| crystal | space group | case | theory | remark | result |
|---|---|---|---|---|---|
| cubic MnCo2 | Fd-3m, no. 227 | - | r2SCAN meta-GGA | - | average DOS within approximately ±0.2 eV of the Fermi level 0.836 states/eV per atom; spin polarization near the Fermi level -66.17 %; shear modulus (VRH average) 37.50 GPa; modulus of elasticity (Hill average) 104.6 GPa; C11 185.8 GPa; C12 155.2 GPa |
| tetragonal Mn3Ag2 | I4/mmm, no. 139 | - | GGA-PBEsol | doubtful | transverse wave speed cT in a polycrystalline solid 2.562 km/s; elastic Debye temperature θD 355.9 K |
| tetragonal Ta2NbMo3 | I4/mmm, no. 139 | I4/mmm ordering, 56% unlike pairs | PET-OMat-S (machine-learned potential) | - | total energy with respect to the P4/mmm-ordered phase 0.682 meV atom⁻¹ |
| monoclinic C8H18N2S4 | C2/m, no. 12 | - | SevenNet-0+D3(BJ) (machine-learned potential) | doubtful: it relaxed to a cell whose proportions differ from the given one's by over 8% | formation energy per atom -0.2 eV per atom |